Within r2SCAN+rVV10, a surface Ti atom (bonded to 5 N, and to F of the adsorbate; 0.2 Å above the adsorbate-free surface's top heavy atom; one of 3 alike) beside reacted SF4 (split into FS (on Ti) and 3 × F (on Ti)) on clean TiN(100) slab (θ = 0.86 nm⁻²) (remark: other products may be lower) is found to have a Ti-N bond length (min) of 2.10 Å, a distance from Ti to its farthest bonded N neighbor of 2.29 Å and a substrate–adsorbate bond distance d(Ti–F) of 1.79 Å.